Formula	Space group	Case	Theory	Remark	Result	experiment
Ga₃VO₇	No. 160	-	DFT-r2SCAN	-	E_f -2.20 eV/atom	-
KMoF₄	No. 63	-	DFT-PBE	-	E_f -2.47 eV/atom	-
Ga₂CrVO₆	No. 146	-	DFT-PBE	-	magnetization M 0.50 μB/atom	-
Ho₄Sc₂O₉	No. 12	-	DFT-HSE06	4f levels left out	calculated minimum vertical gap between the valence and conduction bands 5.56 eV	-
Ba₂YbWO₆	No. 225	-	DFT-HSE06	-	calculated bandgap energy 0.72 eV	-
Zr₄Al₃	No. 191	non-spin-polarized	DFT-r2SCAN	-	calculated bandgap energy 0.00 eV	Zr4Al3 (P6/mmm): band gap 0 eV (metallic, no gap)
Na₂LaAcO₄	No. 11	-	DFT-r2SCAN	-	average volume per atom 17.0 Å³ per atom	-
pyrite-type MnSe₂	-	double counting: following, kelvin: 600	PBEsol+DMFT at 600 K, paramagnetic	-	paramagnetic DFT+DMFT gap 1.3 eV; largest long-lived local moment along one axis in paramagnetic DMFT 4.7 μB; maximum instantaneous local moment along a single axis (DMFT) 4.77 μB	-
Li₂BeP₄O₁₂	No. 82	-	DFT-HSE06	-	calculated bandgap energy 7.85 eV	-
La4N2Te3	C2/m	-	r2SCANh	-	average volume per atom 29.3 Å³ per atom	-
TlZnScTe₃	No. 160	-	r2SCAN+rVV10	-	E_f -0.87 eV/atom	-
ScNiPb	No. 189	-	DFT-r2SCAN	-	E_f -0.42 eV/atom	-